Computed values

r²SCAN predicts that Rh2GeSb (space group P2_1/m) (remark: metallic, and in good metals electrons carry most of the heat) has a Pugh's ratio B/G of 2.15, a longitudinal sound velocity of 5.16 km/s, a transverse sound velocity of 2.76 km/s, an average sound velocity of 3.09 km/s, a Debye temperature TD of 358 K and a minimum lattice thermal conductivity κ_min of 0.90 W/(m·K). r²SCAN predicts that Ta3Mn2Ru (space group P4/mmm) (remark: metallic, and in good metals electrons carry most of the heat) has a Pugh's ratio B/G of 2.15, a longitudinal sound velocity of 5.47 km/s, a transverse sound velocity of 2.93 km/s, an average sound velocity of 3.27 km/s, a Debye temperature TD of 398 K and a minimum lattice thermal conductivity κ_min of 1.1 W/(m·K). r²SCAN gives Sc5InGa2 (space group I4/mcm) (remark: metallic, and in good metals electrons carry most of the heat) a Pugh's ratio B/G of 1.47, a longitudinal sound velocity of 5.52 km/s, a transverse sound velocity of 3.30 km/s, an average sound velocity of 3.65 km/s, a Debye temperature TD of 389 K and a minimum lattice thermal conductivity κ_min of 0.86 W/(m·K). r²SCAN gives Ba(BF4)2 (space group C2/m) a Pugh's ratio B/G of 2.81, a longitudinal sound velocity of 4.11 km/s, a transverse sound velocity of 2.02 km/s, an average sound velocity of 2.27 km/s, a Debye temperature TD of 290 K and a minimum lattice thermal conductivity κ_min of 0.84 W/(m·K). r²SCAN gives MgTiPdPt (space group F-43m) (remark: metallic, and in good metals electrons carry most of the heat) a Pugh's ratio B/G of 4.05, a longitudinal sound velocity of 4.57 km/s, a transverse sound velocity of 1.97 km/s, an average sound velocity of 2.23 km/s, a Debye temperature TD of 265 K and a minimum lattice thermal conductivity κ_min of 0.76 W/(m·K). r²SCAN gives Hf3Ni4Ge2Si2 (space group Immm) (remark: metallic, and in good metals electrons carry most of the heat) a Pugh's ratio B/G of 1.61, a longitudinal sound velocity of 5.65 km/s, a transverse sound velocity of 3.29 km/s, an average sound velocity of 3.65 km/s, a Debye temperature TD of 449 K and a minimum lattice thermal conductivity κ_min of 1.2 W/(m·K). r²SCAN gives Ag4Zn2Sn (space group I4/mmm) (remark: metallic, and in good metals electrons carry most of the heat) a Pugh's ratio B/G of 7.09, a longitudinal sound velocity of 3.40 km/s, a transverse sound velocity of 1.17 km/s, an average sound velocity of 1.33 km/s, a Debye temperature TD of 151 K and a minimum lattice thermal conductivity κ_min of 0.46 W/(m·K). r2SCAN+U predicts that CuNiO2 (space group C2/m) has a Pugh's ratio B/G of 2.54, a longitudinal sound velocity of 6.38 km/s, a transverse sound velocity of 3.24 km/s, an average sound velocity of 3.63 km/s, a Debye temperature TD of 508 K and a minimum lattice thermal conductivity κ_min of 1.6 W/(m·K).